Crystal; Symmetry; Case; Theory; Remark; Result
hexagonal lanthanum oxide; #164; lanthanum-site nickel (Ni(La)), net spin 2 μB at charge -1 and 1 μB at charge -2, in a metastable form at charge -2; HISS; "it has rearranged away from the named sites; this method missed its lab check"; "ε(−/2−) − Ev 4.20 eV; Ec − ε(−/2−) 1.69 eV"
low-cristobalite SiO₂ (101) facet terminated by single silanols at 4.9/nm²; -; "Ta atom (in a molecule with no bond to the surface; bonded to 5 N) of intact adsorbed Ta(NMe2)5, coverage 0.61 per nm²"; r²SCAN ΔSCF on r²SCAN+rVV10 geometries; "its lab check passed, but had no case like this; its calibration, in a metal, may not carry over; at best metastable, as a reacted form is lower; less sure for a transition metal in a compound"; Ta 4f7/2 BE (vs. E_vac of the adsorbate-free surface, one-point calibration to experiment) 29.42 eV
orthorhombic (Pca2_1) Hf₀.₅Zr₀.₅O₂(001) ferroelectric capacitor with Ti-terminated TiN(111) electrodes at zero bias; -; 8 cation planes thick, ordered alloy, rock-salt TiN strained to fit the film, single domain, polarization counted from cubic fluorite, with Ge in place of all the outermost cations at its top interface; PBEsol with a finer k-mesh on r²SCAN+rVV10 geometries; "not checked against measurements; an interface reacted"; excess energy of the P↑ state over the P↓ state -0.87 J/m²
RuTi; #221; interstitial fluorine (Fᵢ), most stable site, F next to 2 Ru and 4 Ti; r2SCAN; -; "partial charge on fluorine from Bader analysis -0.82 e; QTAIM atomic basin volume of F 7.7 Å3"